According to DFT (PBEsol), a tungsten atom occupying an indium lattice site in GaInZnO4 (R3m) (ordered structure, +3 charge state) (remark: its small supercell probably lowers the symmetry) has an on-site force constant of W along the softest direction of 23.6 eV/Å², an on-site force constant of W along the intermediate principal axis of 34.4 eV/Å² and a W self-force constant along the stiffest principal axis of 34.6 eV/Å².

At the r2SCAN meta-GGA level, a tungsten atom occupying a boron lattice site in BN (F-43m) (+1 charge state with 2 unpaired e⁻) shows an on-site IFC of W (isotropic) of 44.1 eV/Å².

According to DFT (PBEsol), interstitial W in diamond cubic Si (Fd-3m) (neutral) (remark: from a small supercell, whose images affect the defect strongly) has an on-site IFC of W (isotropic) of 16.4 eV/Å².

According to HSE06 hybrid DFT, a tungsten atom occupying a carbon lattice site in 4H-SiC (P6_3mc) (4H polytype, C(h) site, neutral, W relaxed off-site into an interstitial-vacancy-like configuration) (remark: from a small supercell, whose images affect the defect strongly) has an on-site force constant of W along the softest direction of 22.9 eV/Å², an on-site force constant of W along the intermediate principal axis of 36.6 eV/Å² and a W self-force constant along the stiffest principal axis of 43.4 eV/Å².

According to r2SCAN meta-GGA, a tungsten atom occupying a gallium lattice site in wurtzite GaN (q = +3) has an on-site force constant of W along the softest direction of 45.4 eV/Å², an on-site force constant of W along the intermediate principal axis of 49.1 eV/Å² and a W self-force constant along the stiffest principal axis of 49.1 eV/Å².

According to HSE06 hybrid DFT, W on B's site in cubic BAs (F-43m) (charge -1, W relaxed off the site, like an interstitial beside a vacancy) (remark: rough, as its electronic state depends on the k-points; rough, as it relaxed to another structure than r2SCAN's; that move may be an artifact of one k-point) has an on-site force constant of W along the softest direction of 26.5 eV/Å², an on-site force constant of W along the intermediate principal axis of 28.5 eV/Å² and a W self-force constant along the stiffest principal axis of 43.0 eV/Å².

According to HSE06 hybrid DFT, a tungsten atom occupying a gallium lattice site in cubic GaP (q = -1) (remark: from a small supercell, whose images affect the defect strongly) has an on-site IFC of W (isotropic) of 23.2 eV/Å².

At the r2SCAN meta-GGA level, W on Al's site in alpha-Al2O3 (R-3c) (charge +3) shows an on-site force constant of W along the softest direction of 43.3 eV/Å², an on-site force constant of W along the intermediate principal axis of 49.0 eV/Å² and a W self-force constant along the stiffest principal axis of 49.0 eV/Å².

At the HSE06 hybrid DFT level, tungsten at a substitutional site in cubic diamond (C) (q = +1, 1 unpaired spin) (remark: rough, as its electronic state depends on the k-points; the force constants are rough) shows an on-site force constant of W along the softest direction of 45.5 eV/Å², an on-site force constant of W along the intermediate principal axis of 49.3 eV/Å² and a W self-force constant along the stiffest principal axis of 56.9 eV/Å².

At the HSE06 hybrid DFT level, a tungsten interstitial defect in wurtzite AlN (charge-neutral) (remark: from a small supercell, whose images affect the defect strongly) shows an on-site force constant of W along the softest direction of 31.8 eV/Å², an on-site force constant of W along the intermediate principal axis of 54.9 eV/Å² and a W self-force constant along the stiffest principal axis of 54.9 eV/Å².

According to DFT (PBEsol), interstitial W in zinc-blende GaAs (F-43m) (neutral) (remark: from a small supercell, whose images affect the defect strongly; the force constants are rough) has an on-site IFC of W (isotropic) of 10.5 eV/Å².